1. ZnIn4As4S (R3m), in the ZnIn4P4S lattice: GGA-PBEsol (remark: without LO-TO splitting) top zone-centre optical mode 328 cm⁻¹
2. KRbIn2As2O (Cm), applied [010]–[100] shear of +0.75%: HSE06 (remark: without LO-TO splitting) top zone-centre optical mode 591 cm⁻¹
3. Ba2MgSe3 (Immm): PET-MAD-S 1.6 (machine-learned potential) (remark: without LO-TO splitting) top zone-centre optical mode 211 cm⁻¹
4. MgNi2Al (P4/mmm): BEEF-vdW (remark: without LO-TO splitting) top zone-centre optical mode 343 cm⁻¹
5. In2GaP2Bi (Cm): PET-OMat-S (machine-learned potential) (remark: without LO-TO splitting) top zone-centre optical mode 320 cm⁻¹
6. CuAu-ordered CuAlSe2 (P-4m2), under uniaxial strain of -0.8% in the [110] direction: r2SCAN+D3(BJ) (remark: without LO-TO splitting) top zone-centre optical mode 380 cm⁻¹
7. AuIrSe2 (R-3m): LDA (remark: without LO-TO splitting) top zone-centre optical mode 284 cm⁻¹
8. Sr2TaNO3 (Cmcm), -1.2% biaxial strain parallel to (010): GGA-PBEsol (remark: without LO-TO splitting) top zone-centre optical mode 990 cm⁻¹
9. TiCoSi (P4/nmm): HSE06 (remark: without LO-TO splitting) top zone-centre optical mode 439 cm⁻¹
10. BaLiIn3 (I-4m2), in the BaZnIn3 lattice: HSE06 (remark: without LO-TO splitting) top zone-centre optical mode 294 cm⁻¹
11. In3AlAs4 (R3m), +2.4% strain along [11-20], no Poisson relaxation: PET-OMat-S+D3(BJ) (machine-learned potential) (remark: without LO-TO splitting) top zone-centre optical mode 346 cm⁻¹
12. Al5P3AsSb (R3m): r²SCAN (remark: without LO-TO splitting) top zone-centre optical mode 454 cm⁻¹
13. BaAu2Si2 (I4/mmm): HSE06 (remark: without LO-TO splitting) top zone-centre optical mode 325 cm⁻¹
14. LiAgPb2I6 (R3), at 6 GPa: r²SCAN (remark: without LO-TO splitting) top zone-centre optical mode 292 cm⁻¹
15. SbNO (Cc), +0.5% biaxial strain parallel to (001): PET-OMat-S (machine-learned potential) (remark: without LO-TO splitting) top zone-centre optical mode 814 cm⁻¹
16. IrCu8 (I4/mmm), under uniaxial strain of +0.75% in the [110] direction: PET-MAD-S 1.6 (machine-learned potential) (remark: without LO-TO splitting) top zone-centre optical mode 230 cm⁻¹